Simulation summary

compound, functional, shortest bond from adsorbate Ta to surface N [Å], shortest bond from adsorbate Ta to surface Ta [Å], shortest bond from adsorbate O to surface Ta [Å], shortest bond from adsorbate N to surface Ta [Å], longest Ta-O bond length within the adsorbate [Å], longest C-O bond length within the adsorbate [Å]
Ta(CH3OH)(CH3O)2(NH) on N-terminated ε-TaN(10-11), rev-vdW-DF2, 2.18, 2.85, 2.15, 2.15, 2.15, 1.45